First-principles data

crystal  symmetry  system  functional  result
PtSe  P42/mmc  (110) surface  r2SCAN+rVV10  surface energy 1.03 J m⁻²
Zr4GeTe5  C2/m  (001) surface  r2SCAN+rVV10  WF 4.98 eV
Ir2Ti2Y  I4/mmm  (101) surface  r²SCAN  WF 3.13 eV
ilmenite-type LiNbO3  R-3  -  r²SCAN  stabilisation energy of the self-trapped hole relative to the delocalised hole 0.77 eV; depth of the hole polaron level 2.16 eV